DFT results

CsAuSe₃ in C2/c by DFT (PBEsol) -> lowest q = 0 optical phonon frequency ν_opt (minus sign if imaginary) 22.41 cm^-1
Ta₂GaB in P6₃/mmc by PET-OMat-S (machine-learned potential) -> lowest q = 0 optical phonon frequency ν_opt (minus sign if imaginary) 60.01 cm^-1
Cd₆Te₅Se in Cm, +2.25% (010) biaxial strain, out-of-plane dimension fixed by r2SCAN meta-GGA -> lowest q = 0 optical phonon frequency ν_opt (minus sign if imaginary) 28.96 cm^-1
EuFCl in P4/nmm by PET-OMat-S (machine-learned potential) -> lowest q = 0 optical phonon frequency ν_opt (minus sign if imaginary) 73.22 cm^-1
GaAl₄PSb₄ in R3m, ε_biax = +3% in the (0001) plane by r2SCAN meta-GGA -> lowest q = 0 optical phonon frequency ν_opt (minus sign if imaginary) 39.98 cm^-1
Mg₂ZrN₂ in P3̄m1 by PET-OMat-S (machine-learned potential) -> lowest q = 0 optical phonon frequency ν_opt (minus sign if imaginary) 161.1 cm^-1
PbSn4S5 in R-3m by DFT (PBEsol) -> lowest q = 0 optical phonon frequency ν_opt (minus sign if imaginary) 34.12 cm^-1
Sr₂ThAg₂S₅ in C2/m by MACE-MPA-0 (machine-learned potential) -> lowest q = 0 optical phonon frequency ν_opt (minus sign if imaginary) 39.39 cm^-1
Ag2WS4 in I-42m, +3% uniaxial strain along [100], other dimensions held by rVV10 -> lowest q = 0 optical phonon frequency ν_opt (minus sign if imaginary) 40.81 cm^-1
FrInTe₂ in P6₃/mmc by DFT (PBEsol) -> lowest q = 0 optical phonon frequency ν_opt (minus sign if imaginary) 24.38 cm^-1
TiCrRu5Ir in Amm2 by DFT (PBEsol) -> lowest q = 0 optical phonon frequency ν_opt (minus sign if imaginary) 110.5 cm^-1
SrZn₂O₃ in Immm by DFT (PBEsol) -> lowest q = 0 optical phonon frequency ν_opt (minus sign if imaginary) 83.11 cm^-1, mean high-frequency relative permittivity 4.639, orientationally averaged refractive index in the long-wavelength limit 2.154
MgGaAlSe₂Te₂ in C2 by r2SCAN meta-GGA -> lowest q = 0 optical phonon frequency ν_opt (minus sign if imaginary) 61.70 cm^-1, mean high-frequency relative permittivity 6.206, orientationally averaged refractive index in the long-wavelength limit 2.491
InAlO₃ in Pm3̄m by SevenNet-l3i5 (machine-learned potential) -> lowest q = 0 optical phonon frequency ν_opt (minus sign if imaginary) -181.2 cm^-1
perovskite gadolinium scandate, ε_[100] = +2%, uniaxial by SevenNet-l3i5 (machine-learned potential) -> lowest q = 0 optical phonon frequency ν_opt (minus sign if imaginary) 68.54 cm^-1
Hf₃Al₂B₄ in R32, under uniaxial strain of +1.6% in the [11̄00] direction, other dimensions fixed by DFT (PBEsol) -> lowest q = 0 optical phonon frequency ν_opt (minus sign if imaginary) 111.7 cm^-1